Q: What does r²SCAN give for La4CuIn3 [No. 25] (-1% uniaxial deformation along [010])?
A: The density of states within about 0.2 eV of the Fermi level is 0.862 states/eV per atom, the energy relative to the unstrained cell is 0.397 meV/atom and the uniaxial stress, positive in tension is -0.369 GPa.

Q: What does GGA-PBEsol give for ScPdGa5 [P4/mmm]?
A: The density of states within about 0.2 eV of the Fermi level is 0.338 states/eV per atom, the shear modulus (Hill average) is 37.83 GPa, the Young's modulus (Hill average) is 99.99 GPa, the elastic constant C11 is 163.2 GPa, the elastic constant C12 is 33.68 GPa and the elastic constant C13 is 72.93 GPa.

Q: What does DFT-LDA give for IrWO5 [I4mm] (remark: doubtful: a missing or small moment may come from starting with too little spin, or none)?
A: The density of states within about 0.2 eV of the Fermi level is 0.613 states/eV per atom and the largest spin moment on one atom is 0.000 μB.

Q: What does DFT-LDA give for Pt2AgSn [No. 225]?
A: The density of states within about 0.2 eV of the Fermi level is 0.397 states/eV per atom and the mean Fermi velocity is 9.285 10⁵ m/s.

Q: What does MS-PBEl give for Ge3C5 [No. 1]?
A: The density of states within about 0.2 eV of the Fermi level is 0.041 states/eV per atom.

Task: estimate the MS1 result for CaZnGe [No. 216] (with the lattice vectors of CaZnSn).
Answer: density of states within about 0.2 eV of the Fermi level 0.105 states/eV per atom

Q: What does HSE give for La2CoGe [No. 160]?
A: The density of states within about 0.2 eV of the Fermi level is 0.475 states/eV per atom and the mean Fermi velocity is 3.362 10⁵ m/s.

Q: What does HSE give for Li3Ga [Fm-3m] (-3.6% biaxial strain in the (110) plane, other dimensions held)?
A: The density of states within about 0.2 eV of the Fermi level is 0.323 states/eV per atom, the mean Fermi velocity is 9.736 10⁵ m/s, the energy relative to the unstrained cell is 9.590 meV/atom and the mean in-plane stress, positive in tension is -3.072 GPa.